Calculated properties

HISS run on α-Al2O3 [R-3c], interstitial Mo, net spin 2 μB at charge +4 and 3 μB at charge +3 (remark: the same atoms are lower as another defect; an unsure charge correction; such barriers missed their lab check, and real ones can be far lower) finished: Marcus-theory energy barrier to hole capture, initial charge +3 = 0.10 eV
DD-r2SCAN run on 4H-carborundum, Sc_Si–V_Si, Si(h) and Si(k) sites, total magnetization 3 μ_B (q = -2) and 2 μ_B (q = -3) (remark: the same atoms are lower as another defect; the spin is unsure; the pair isn't bound at some charges; such barriers missed their lab check, and real ones can be far lower) finished: Marcus barrier for electron capture in charge state -2 = 0.06 eV
r²SCAN run on wurtzite GaN [P63mc], In on Ga's site next to a vacancy of Ga, net spin 2 μB at charge -1 and 1 μB at charge -2, in a metastable form at charge -2 (remark: such barriers missed their lab check, and real ones can be far lower) finished: Marcus-theory energy barrier to hole capture, initial charge -2 = 0.72 eV
HISS run on monoclinic hafnium dioxide, N_O–V_O, 3-fold Hf-coordinated O site (mean distance 2.08 Å) and 3-fold Hf-coordinated O site (mean distance 2.08 Å), total magnetic moment 0 μB for q = +3 and 1 μB for q = +2, metastable configuration for q = +3 (remark: a lower electronic state was found; one charge is never the lowest (negative U); the carrier changes its orbital on the way; one vibration describes it poorly; such barriers missed their lab check, and real ones can be far lower) finished: Marcus barrier for electron capture in charge state +3 = 0.20 eV